Computed values

| Compound | Case | Theory | Remark | Result |
|---|---|---|---|---|
| hexagonal CdS | Si interstitial (Siᵢ) | hybrid DFT (HSE06) | a further charge may be stable; a lower state may be missing; the guest may have taken a host atom's site; this method missed its lab check | most positive stable charge 4 e |
| rhombohedral MoS₂ | Na interstitial (Naᵢ) | r²SCAN+rVV10 with HSE06 band edges | a lower state may be missing | most positive stable charge 1 e; lowest charge state that is stable 0.00 e |